Simulation summary

| Compound | Space group | Theory | Average nearest-neighbor distance at the 4-coordinate Pd site [Å] |
|---|---|---|---|
| B2 O4 Pd1 | C2/c | r2SCAN | 2.163 |